Calculated properties

compound & space group & system & lab value & functional & result \\
\hline
Pd$_5$AuCu$_2$ & I4/mmm, #139 & neutral missing Au atom, 32-atom supercell & - & r2SCAN & DOS near E$_F$ (about ±0.4 eV) 0.843 states/eV per atom \\
MoPt2 & Cmcm & neutral Mo vacancy, 36-atom cell & - & r2SCAN & DOS near E$_F$ (about ±0.4 eV) 0.628 states/eV per atom \\
Ti$_3$Nb$_3$Ge$_4$ & C2, #5 & - & - & PBEsol & DOS near E$_F$ (about ±0.4 eV) 0.449 states/eV per atom \\
CoIrSi$_4$ & P4/mmm, #123 & - & - & PBEsol & DOS near E$_F$ (about ±0.4 eV) 0.328 states/eV per atom \\
Ir$_3$Sn$_7$ & Im$\bar{3}$m, #229 & Fe-for-Ir substitution, substitution level 1/12 & - & HSE06 & DOS near E$_F$ (about ±0.4 eV) 0.180 states/eV per atom \\
fluorite-type platinum dialuminide & - & Ga-for-Pt substitution, substitution level 1/16 & - & r2SCAN+rVV10 & DOS near E$_F$ (about ±0.4 eV) 0.352 states/eV per atom \\
Sr$_6$RhPt & P$\bar{3}$1c, #163 & neutral interstitial Pt, 32-atom supercell & - & HSE06 & DOS near E$_F$ (about ±0.4 eV) 0.488 states/eV per atom \\
Ba$_2$V$_5$O$_9$ & P4/mmm, #123 & N-for-O substitution (site 4 of 4), substitution level 1/18 & - & PBEsol & DOS near E$_F$ (about ±0.4 eV) 0.379 states/eV per atom \\
Ta$_2$WMoS$_8$ & Imm2, #44 & P-for-S substitution (site 3 of 4), substitution level 1/16 & - & mBEEF & DOS near E$_F$ (about ±0.4 eV) 0.324 states/eV per atom \\
ScFeZn4 & F-43m & neutral Zn-on-Fe antisite, 24-atom cell & - & LDA & DOS near E$_F$ (about ±0.4 eV) 0.372 states/eV per atom; spin polarisation near the Fermi level -11.39 %; total magnetization of the cell 0.163 Bohr magnetons; largest single-site spin moment (m$_{max}$) 0.147 Bohr magnetons \\
ScNi$_6$P$_4$ & P$\bar{6}$m2, #187 & neutral missing Ni atom (4-fold site), 33-atom supercell & - & HSE12s & DOS near E$_F$ (about ±0.4 eV) 0.313 states/eV per atom \\
La$_2$IrPd & Fm$\bar{3}$m, #225 & Ni-for-Ir substitution, substitution level 1/8 & - & HISS & DOS near E$_F$ (about ±0.4 eV) 0.484 states/eV per atom \\
Ni3CuO & Pm-3m & neutral O vacancy, 40-atom cell & - & PBEsol & DOS near E$_F$ (about ±0.4 eV) 1.138 states/eV per atom; spin polarisation near the Fermi level -15.99 %; total magnetization of the cell 3.066 Bohr magnetons; largest single-site spin moment (m$_{max}$) 0.329 Bohr magnetons \\
MnAl & Pm-3m & - & MnAl (τ, P4/mmm): ordered moment = 1.94 μB (for Mn) & r2SCAN+rVV10 & DOS near E$_F$ (about ±0.4 eV) 0.512 states/eV per atom; spin polarisation near the Fermi level -37.56 %; largest single-site spin moment (m$_{max}$) 3.346 Bohr magnetons \\
Y$_6$SbP$_2$S$_3$ & P$\bar{1}$, #2 & Se-for-S substitution (site 2 of 2), substitution level 1/9 & - & OFR2 & DOS near E$_F$ (about ±0.4 eV) 0.325 states/eV per atom \\
ScZr$_4$N & P$\bar{1}$, #2 & neutral missing N atom, 36-atom supercell & - & PBEsol & DOS near E$_F$ (about ±0.4 eV) 0.990 states/eV per atom \\
Ta2Nb2CN3 & P-3m1 & O substituting for N (next to 6 Ta), 16.7% O & - & HSE06 & DOS near E$_F$ (about ±0.4 eV) 0.291 states/eV per atom \\
Y$_3$Ag$_2$Ga & P4/mmm, #123 & - & - & optB88-vdW & DOS near E$_F$ (about ±0.4 eV) 0.794 states/eV per atom \\
WNi$_2$Ru$_2$ & C2/m, #12 & - & - & PBEsol & DOS near E$_F$ (about ±0.4 eV) 1.079 states/eV per atom; mixing energy relative to WNi$_4$ and WRu$_4$ in the I4/m structure 48.14 meV atom⁻¹ \\
MgSc$_2$Zn & P4mm, #99 & Al-for-Zn substitution, substitution level 1/8 & - & HISS & DOS near E$_F$ (about ±0.4 eV) 0.553 states/eV per atom \\
Pd$_4$Zn$_2$GaSn & P4/mmm, #123 & neutral missing Pd atom, 32-atom supercell & - & HSE06 & DOS near E$_F$ (about ±0.4 eV) 0.281 states/eV per atom \\
ZrTa$_3$C$_4$ & Pmmm, #47 & - & - & N12 & DOS near E$_F$ (about ±0.4 eV) 0.319 states/eV per atom \\
MgHfPd$_2$ & P6$_3$/mmc, #194 & neutral Pd-on-Mg antisite defect, 32-atom supercell & - & OFR2 & DOS near E$_F$ (about ±0.4 eV) 0.538 states/eV per atom \\
marcasite-type NiSe2 & Pnnm & - & - & PBEsol & DOS near E$_F$ (about ±0.4 eV) 0.638 states/eV per atom \\
Ca$_2$Pt$_3$CuAl$_4$ & P$\bar{4}$m2, #115 & neutral missing Pt atom (4-fold site), 30-atom supercell & - & r2SCAN & DOS near E$_F$ (about ±0.4 eV) 0.441 states/eV per atom \\
Ca3Ga3Si & P-1 & - & - & HLE17 & DOS near E$_F$ (about ±0.4 eV) 0.516 states/eV per atom \\
FeCo$_2$Ge & Fm$\bar{3}$m, #225 & - & - & PBEsol & DOS near E$_F$ (about ±0.4 eV) 1.171 states/eV per atom; spin polarisation near the Fermi level -69.26 %; largest single-site spin moment (m$_{max}$) 2.730 Bohr magnetons; magnetocrystalline anisotropy energy E$_{MCA}$ (positive favors an easy axis) 0.000 meV atom⁻¹; magnetocrystalline anisotropy energy density (positive for an easy axis) 0.000 MJ/m³; μ$_{orb}$ of the most magnetic element 0.070 Bohr magnetons \\
ε-dititanium nitride & P4$_2$/mnm, #136 & - & - & r2SCAN & DOS near E$_F$ (about ±0.4 eV) 0.467 states/eV per atom \\
Nb$_2$AuC & P6$_3$/mmc, #194 & B-for-C substitution, substitution level 1/8 & - & PBEsol & DOS near E$_F$ (about ±0.4 eV) 0.551 states/eV per atom \\
Ba$_5$Al$_5$P & P$\bar{6}$m2, #187 & Y-for-Ba substitution (9-fold site), substitution level 1/15 & - & HSE06 & DOS near E$_F$ (about ±0.4 eV) 0.308 states/eV per atom \\
L12 Fe$_3$Ga & Pm$\bar{3}$m, #221 & Zn-for-Ga substitution, substitution level 1/8 & - & PBEsol & DOS near E$_F$ (about ±0.4 eV) 0.727 states/eV per atom; spin polarisation near the Fermi level -9.91 %; total magnetization of the cell 54.65 Bohr magnetons; largest single-site spin moment (m$_{max}$) 2.347 Bohr magnetons \\
YRh$_4$Ge$_2$ & P4$_2$/mnm, #136 & Cu-for-Rh substitution, substitution level 1/16 & - & HSE06 & DOS near E$_F$ (about ±0.4 eV) 0.447 states/eV per atom \\